low-density a-InGaZnO4 model with ρ = 5.24 g·cm⁻³, In atom (with a share of the trapped electrons; neighbours O at 2.13, 2.29 and 2.50 Å; nearest metal Zn at 3.02 Å; 3.78 Å from the defect) at interstitial H (charge -1; as a hydroxyl; nearest metals Zn at 2.5 Å, In at 2.7 Å, In at 2.9 Å, Zn at 3.0 Å and In at 3.4 Å) | r²SCAN (remark: not checked against measurements; a learned potential made the glass; the structure isn't a minimum in HSE06; it may ionize in a larger cell; metals trap two of the electrons, and in HSE06 such forms are almost never as stable as charge +1; without the cell's charged background, about 0.2 eV higher per unit of positive charge; with the core hole its sign may differ) | initial-state In 1s binding energy relative to the average for indium in the defect-free film -0.37 eV | initial-state contribution to the In 1s binding energy shift, referenced to the same atom with no defect present -0.83 eV